First-principles data

HgMg2SeTe2 [P3m1]
functional: SevenNet-l3i5 (machine-learned potential)
lowest Γ-point phonon frequency excluding acoustic modes (imaginary reported as negative): 26.24 cm^-1

Ge2Si [Imm2, orthorhombic]
functional: r²SCAN
lowest Γ-point phonon frequency excluding acoustic modes (imaginary reported as negative): 93.34 cm^-1